Task: estimate the PBE+U result for KCoZrF7 (Cmcm).
Answer: heat of formation -3.40 eV per atom

Q: What does GGA-PBEsol give for Sc2InAlN4 (R3m) (R3m order with 20% unlike pairs)?
A: The calculated energy band gap is 0.90 eV.

Q: What does GGA-PBEsol give for nickel(II) oxide (NiO) (R-3m) (-1.5% uniaxial strain along [11-20])?
A: The magnetic moment is 0.00 μB per atom.

Q: What does GGA-PBEsol give for magnesium germanium nitride (MgGeN2) (P3m1) (+1.6% biaxial strain in the (0001) plane)?
A: The (0001) out-of-plane strain is -0.785 %.

Task: estimate the PBE+D3(BJ) result for MgHgBr4 (P-4m2) (remark: without LO-TO splitting).
Answer: highest Γ-point phonon frequency 327 cm-1

Task: estimate the PBE+U result for CaVOF4 (Fdd2).
Answer: magnetic moment 0.14 μB per atom

Task: estimate the AM05+SOC result for simple cubic silicon (remark: doubtful).
Answer: density of states within about 0.4 eV of the Fermi energy 0.444 states/eV per atom

Task: estimate the EAM (force field) result for AgCu2Ti2 (R3m).
Answer: volume per atom 15.7 Å³ per atom

Q: What does GGA-PBE give for CaFeH3 (Pm-3m) (remark: without LO-TO splitting)?
A: The highest Γ-point phonon frequency is 1349 cm-1.

Task: estimate the PET-MAD-S 1.6 (machine-learned potential) result for SrPt2 (Fd-3m) (on the lattice of BaPt2).
Answer: G_Hill 50.97 GPa, E_VRH 128.9 GPa, second-order elastic constant C11 147.8 GPa, second-order elastic constant C12 62.84 GPa, second-order elastic constant C44 57.59 GPa and ν_VRH 0.264

Q: What does PBE+D3(BJ) give for InCuO (P-42m) (remark: doubtful: it includes the strain energy of another functional's geometry)?
A: The heat of formation is -0.34 eV per atom.

Q: What does SevenNet-0 (machine-learned potential) give for In3AlO6 (R3) (+1.5% uniaxial strain along [1-100])?
A: The volume per atom is 12.1 Å³ per atom.